Computed values

Task: estimate the TASK result for O interstitial near the interface between Al2O3 and As-terminated In0.5Ga0.5As(001) (3.1 Å into the In0.5Ga0.5As from interface 1, the upper As-terminated (001) face of In0.5Ga0.5As against Al2O3, bonded to 1 As + 1 Ga at charge 0, bonded to 1 Al + 1 Ga at charge -2) (remark: one site in one model; its depth differs with its charge; the same calculation in HSE06 missed its lab check).
Answer: Fermi level position above the In0.5Ga0.5As VBM where the stable charge state changes between 0 and -2 0.47 eV